Simulation summary

Br₅Fr₂P (I4mm) | PBE0 | volume: 42.4 Å³ per atom
BaNiO₂S₂Sr₂ (P1) | HSE06 | largest spin moment on one atom: 1.506 μB
Sr3AsIBr2 (P4/mmm) | LDA (remark: without LO-TO splitting) | top optical phonon: 170 cm⁻¹
AsNbP₂Ta₂ (Amm2) | r²SCAN+SOC | energy of formation: -0.92 eV per atom
Pt3TeSSe4 (Cm) | r2SCAN (remark: doubtful: it includes the strain energy of another functional's geometry) | energy of formation: -0.43 eV per atom
Lu₂O₂Pt (I4/mmm) | SevenNet-l3i5 (machine-learned potential) | elastic constant C44: 14.82 GPa | Poisson's ratio (Hill average): 0.336 | longitudinal speed of sound in a polycrystal: 3.205 km/s | transverse speed of sound in a polycrystal: 1.595 km/s | elastic Debye temperature: 210.3 K
Ga₂LiPd (Fm3̄m) | SG4 | energy of formation: -0.56 eV per atom
Cs₂La₂SSe₃ (P3m1), (0001)-plane biaxial strain: +1.5% | WC | energy relative to the unstrained cell: 3.267 meV/atom | mean in-plane stress, positive in tension: 1.021 GPa
BaMgSi (Pnma) | r²SCANh | calculated band gap: 0.55 eV
AsB₂Sb (P4̄m2), [100]–[001] shear strain: +1.5% | evGW0@PBEsol | calculated smallest direct gap: 1.398 eV
AlB4N5 (I-4m2), at 5 GPa | TM | volume: 6.6 Å³ per atom
Ba₄PPd (P2/m) | HSE06 (remark: doubtful: the cell may not be fully relaxed) | highest zone-centre vibration of the computed cell: 207.2 cm⁻¹
WMoIrCo (Pmmm) | PBEsol | lowest optical phonon at the zone centre (negative if imaginary): 126.7 cm⁻¹
Pd₂PtSn (P4/mmm), -4.5% equibiaxial strain in (001), other strain components zero | rVV10 | lowest optical phonon at the zone centre (negative if imaginary): 107.3 cm⁻¹
Al7N2P5 (R3m) | HISS | calculated smallest direct gap: 1.499 eV
SnGe5S2Te4 (Cm) | optB88-vdW | calculated smallest direct gap: 0.541 eV